LDA predicts that a neutral indium vacancy defect (VIn) (site 4 of 5) in ordered In₀.₆₂₅Al₀.₃₇₅As (Cm) (32-atom cell, μi = μi(pure element)) (remark: doubtful: it includes the strain energy of another functional's geometry) has an energy of formation of 3.6 eV.